DFT results

## Mg6Ga2N (space group #225), (111) slab, 14.9 Å thick
DFT (PBEsol) results
work function φ: 3.9 eV